Calculated properties

RbInO2 (space group R-3m) was studied in DFT (r2SCAN), where its lattice constant a equals 3.353 Å, its lattice constant c equals 19.22 Å, its density equals 6.184 g/cm³, its mean distance to the nearest neighbour equals 2.389 Å, its shortest distance from Rb to its first shell of neighbours equals 2.842 Å and its longest distance from Rb to its first shell of neighbours equals 2.842 Å. AuSnAs (space group R3m) was studied in DFT-PBEsol, where its energy of formation equals 0.09 eV/atom. ZrTiGe (space group I4/mmm) was studied in SevenNet-l3i5 (machine-learned potential), where its volume equals 18.4 Å³/atom. Within DFT (LDA), CdHg3S2Te2 (space group R3m) is found to have a bulk modulus of 52 GPa. mercuric fluorosilicate (space group R-3) was studied in RPA@r²SCAN, where its energy of formation equals -2.68 eV/atom. Within DFT (r2SCAN), BaMg3S4 (space group P63/mmc) (using the BaMg3Se4 cell parameters) (remark: without LO-TO splitting) is found to have a top optical phonon of 321 cm-1. Within DFT-PBEsol, Zr2CoSi2 (space group C2/m) is found to have a density of states within about 0.2 eV of the Fermi level of 0.706 states/eV per atom. When unstrained ZnGeAs2 (chalcopyrite, I-42d) is measured, the band gap is 1.15 eV (at Γ). chalcopyrite zinc germanium diarsenide ((001) in-plane biaxial strain of +1.2%) was studied in hybrid DFT (HSE06), where its calculated band gap equals 0.85 eV. Within vdW-DF-cx, BaSrS2O8 (space group R-3) (at 15 GPa) is found to have a lowest optical phonon at the zone centre (negative if imaginary) of -76.21 cm⁻¹. Within PBEsol on HSE06 bands + spin-orbit coupling, MgCdSSe (space group Pmm2) is found to have an electron mobility at 300 K (mean over directions) of 296.4 cm²/(V s) and a hole mobility at 300 K (mean over directions) of 30.67 cm²/(V s). Within hybrid DFT (HSE06), Cd3ZnS4 (space group P3m1) is found to have a calculated band gap of 2.33 eV. Within PET-OMAD-S (machine-learned potential), B5P4Sb (space group Imm2) is found to have an elastic Debye temperature of 756.6 K. Within hybrid DFT (HSE06), ThTeF2 (space group Pmmn) (-0.8% strain applied along the [001] axis) is found to have a volume of 19.3 Å³/atom. Within HISS, Cd3Pd3Zn2 (space group Immm) is found to have a volume of 16.4 Å³/atom. ε-indium(II) selenide (-3% strain applied along the [0001] axis) was studied in PET-MAD-S 1.6+D3(BJ) (machine-learned potential), where its volume equals 28.7 Å³/atom. Within DFT (r2SCAN), LaAuSO2 (space group P21) (remark: doubtful) is found to have a mean electron mass of 0.99 m_e. MgPtCuGa (space group F-43m) was studied in PET-OMAD-S (machine-learned potential), where its bulk modulus equals 126 GPa. Tl3TeBr (space group C2/m) ((100) in-plane biaxial strain of +3%) was studied in SevenNet-l3i5 (machine-learned potential), where its volume equals 38.9 Å³/atom. Within DFT-PBEsol, Mg2ZnPb3Se3Te3 (space group P31m) (remark: without LO-TO splitting) is found to have a top optical phonon of 238 cm-1. zincblende SiGe (+2.25% strain applied along the [110] axis) was studied in GFN1-xTB (tight binding), where its volume equals 23.4 Å³/atom. Within DFT (r2SCAN), BeAg2I3Br (space group Cm) is found to have a highest zone-centre vibration of the computed cell of 469.5 cm⁻¹ and an energy of mixing from BeAg2I4 and BeAg2Br4 in the I-42m structure of 0.843 meV/atom. BaY2O4 (space group Fd-3m) was studied in r²SCAN+D3(BJ), where its hole mass (harmonic mean over directions) equals 1.421 m_e. Within PET-MAD-S 1.6 (machine-learned potential), InGa3AsSb3 (space group Pm) is found to have a transverse speed of sound in a polycrystal of 2.240 km/s and an elastic Debye temperature of 241.8 K. 3R-tantalum(IV) selenide (space group R3m) (shear strain of +1.5% between the [1-100] and [11-20] directions) was studied in r²SCAN+D3(BJ) (remark: without LO-TO splitting), where its top optical phonon equals 255 cm-1. InGaAl2P4 (space group Cm) ((001) in-plane biaxial strain of -3%) was studied in GFN1-xTB (tight binding), where its volume equals 22.0 Å³/atom. Sc3CuIn3Si2 (space group P-62m) was studied in DFT-PBEsol, where its lowest optical phonon at the zone centre (negative if imaginary) equals 92.68 cm⁻¹, its resistivity from phonons at 300 K (in the basal plane) equals 32.31 μΩ cm, its resistivity from phonons at 300 K (along c) equals 49.90 μΩ cm, its electron-phonon coupling constant λ equals 0.394 and its electrons' mean free path at 300 K equals 5.316 nm. Ni4BP (space group P4/mmm) was studied in DFT-PBEsol, where its energy of formation equals -0.41 eV/atom. Mg2Zn2S3Te (space group R3m) ((0001)-plane biaxial strain: +1.5%, cell clamped out of plane) was studied in hybrid DFT (HSE06), where its calculated smallest direct gap equals 1.264 eV, its energy relative to the unstrained cell equals 4.196 meV/atom and its mean in-plane stress, positive in tension equals 1.835 GPa. Within DFT (r2SCAN), YRuIrGa2 (space group I-4m2) is found to have a phonon-limited resistivity at 300 K of 54.1 μΩ cm. Na2YBiTeSe3 (space group Pm) was studied in PET-MAD-S 1.6 (machine-learned potential), where its energy of formation equals -1.34 eV/atom. InGa3Al2N6 (space group C222) was studied in PBEsol+D3(BJ) (remark: doubtful: it includes the strain energy of another functional's geometry), where its energy of formation equals -0.98 eV/atom. Hf2TiN3 (space group I4/mmm) was studied in hybrid DFT (HSE06), where its calculated band gap equals 0.00 eV.